First-principles data

crystal & symmetry & case & functional & remark & result \\
\hline
H-terminated Si(100)-(2×1) (one H per dimer atom) & - & gain peak (mostly the symmetric C-H stretch of CH3 bonded to Si) in the infrared difference spectrum (after less before, reacting groups only, field normal to the surface, 20 cm-1 line width) of the step Si-H* + SiMe3Cl → Si-SiMe3* + HCl, 1.2 nm² surface cell & r2SCAN+rVV10 & the product may have lower forms & harmonic wavenumber 3010 cm-1 \\
α-quartz SiO2 & P3221 & B on Si's site, charge -1, C2 symmetry, local vibrational mode: the 2nd highest of 2, in a phonon gap & r2SCAN & its lab check passed, but had no case like this; may lie within the host's longitudinal optical band & harmonic wavenumber 889 cm-1; harmonic wavenumber (¹⁰B in place of ¹¹B at the defect's B) 918 cm-1 \\
hydroxylated m-HfO$_{2}$($\bar{1}$11) (2.3 terminal OH and 2.3 μ-OH per nm²) & - & band of the bend of OH bonded to two Hf (the higher in wavenumber of 2 such; one mode per cell) at the reacting site before the step O-H* + SiMe3Cl → O-SiMe3* + HCl, 1.3 nm² surface cell & rev-vdW-DF2 & such values missed their lab check in r2SCAN+rVV10 & harmonic wavenumber 1080 cm-1 \\
β-Si3N4(0001) with 6.0 NH2 and 6.0 NH per nm² & - & band of the rock of NH2 bonded to two Si (one mode per cell) at the reacting site before the step N-MoCl4* + NH3 → N-MoCl3(NH2)* + HCl (earlier: MoCl5 binds at N-H and loses Cl as HCl; one surface proton had also moved), 1.5 nm² cell & rev-vdW-DF2 & such values missed their lab check in r2SCAN+rVV10; less sure, as it couples to atoms that were held & harmonic wavenumber 741 cm-1 \\